Simulation summary

| compound | symmetry | system | functional | remark | result |
|---|---|---|---|---|---|
| InB4N5 | I-4, tetragonal | - | r²SCAN | - | me* 0.61 mₑ |
| HfTaSnTe6 | P3m1, trigonal | uniaxial ε_[1-100] = +3%, ε⊥ = 0 | r2SCAN+D3(BJ) | - | N(E) within ~0.2 eV of EF 0.414 states/eV per atom; E_strain 6.369 meV atom⁻¹; longitudinal stress in uniaxial tension (+) or compression (−) 2.212 GPa |
| YMoN2 | R-3m, rhombohedral | - | r²SCAN | - | N(E) within ~0.2 eV of EF 0.403 states/eV per atom; ⟨vF⟩ 4.115 10⁵ m/s |
| ScAu6Zn | C2/m, monoclinic | C2/m ordering | r²SCAN | - | N(E) within ~0.4 eV of EF 0.433 states/eV per atom |
| Ru3CuAl4 | P2/m | - | r²SCAN | - | atomic volume 13.4 A^3/atom |
| Al8As3Sb5 | R3m, rhombohedral | - | r²SCAN | - | ΔHf -0.36 eV atom⁻¹ |
| Mo2IrCo5 | Amm2 | +0.75% shear strain between [010] and [100] | GGA-PBEsol | - | reflectance (589 nm) 65.92 %; index of refraction n for 589 nm light 4.656; 589 nm extinction coefficient 4.760; index of refraction n for 193 nm light 1.017; 193 nm extinction coefficient 2.089 |
| Hf3Pd4Si4 | Immm | - | MS-PBEl | doubtful: the average over energy may be far from the value at the Fermi level itself, and can even change the other way | N(E) within ~0.4 eV of EF 0.311 states/eV per atom |